Crystal; Space group; Theory; Magnitude of the H quadrupole coupling constant [MHz]; Highest zero-field quadrupole resonance frequency of the H nuclei [MHz]
RhAcH6; R-3m; r2SCAN meta-GGA; 0.072; 0.060